Relaxed structures from a DFT study of a free-standing (100) film of 6 cation layers cut from polar orthorhombic (Pca21) HfO2; polar axis c, 1×2 cell, bare, doped with 2 Al for Hf and 1 O vacancy per 51 Å² cell

They can include metastable forms, forms that only their symmetry keeps from distorting, and reference structures, such as a clean host or a free molecule. Many lattices were held, and may come from another functional. Learned potentials proposed many of the starting structures, and made any amorphous part.

A film (2 Al, 22 Hf and 47 O atoms), relaxed in r2SCAN+rVV10:
71
Lattice="5.0147 0 0 0 10.0762 0 0 0 29.1" pbc="T T F"
O 2.644 2.304 7.008
O 2.651 7.355 6.986
O 0.189 4.975 7.127
O 0.19 10.019 7.159
Hf 1.45 3.594 7.92
Hf 1.462 8.63 7.924
Hf 3.895 1.127 8.096
Hf 3.898 6.164 8.066
O 4.988 2.654 8.822
O 4.997 7.683 8.814
O 2.594 4.849 8.987
O 2.594 9.883 9.019
O 2.574 2.342 9.614
O 2.58 7.38 9.579
O 4.976 5.22 9.81
O 4.974 0.196 9.854
Hf 3.894 3.612 10.518
Hf 3.883 8.65 10.513
Hf 1.468 1.101 10.812
Hf 1.459 6.143 10.764
O 0.446 7.798 11.446
O 0.434 2.742 11.472
O 2.789 4.881 11.72
O 2.811 9.92 11.769
O 2.864 7.422 12.146
O 2.864 2.384 12.198
O 0.363 5.211 12.43
O 0.381 0.194 12.508
Hf 1.521 3.64 13.132
Hf 1.537 8.666 13.131
Hf 3.88 6.148 13.405
Hf 3.878 1.11 13.478
O 0.226 7.509 14.105
O 0.233 2.49 14.177
O 2.358 0.018 14.445
O 2.401 5.06 14.362
O 2.699 2.532 14.81
O 2.676 7.581 14.772
O 4.784 5.191 15.077
O 4.726 0.197 15.2
Hf 1.258 1.431 15.792
Hf 1.223 6.468 15.754
Hf 3.527 3.977 16.067
Hf 3.439 8.991 16.125
O 4.971 7.737 16.746
O 1.879 4.829 16.837
O 4.92 2.559 16.88
O 1.806 9.928 17.013
O 2.403 7.401 17.421
O 2.42 2.425 17.503
O 4.417 4.986 17.731
O 4.22 9.985 17.851
Al 3.9 1.623 18.078
Al 3.432 6.299 18.443
Hf 0.851 8.667 18.39
Hf 1.02 3.88 18.551
O 4.569 7.359 19.339
O 4.717 2.366 19.438
O 2.286 5.317 19.376
O 2.082 7.905 20.041
O 0.211 9.822 20.128
O 2.084 2.794 20.174
O 5.006 4.826 20.296
Hf 3.721 8.737 20.911
Hf 0.921 1.41 21.009
Hf 1.127 6.32 20.984
Hf 3.542 3.802 21.124
O 2.569 0.241 21.47
O 2.417 5.197 22.014
O 4.818 7.504 21.983
O 4.716 2.518 22.114
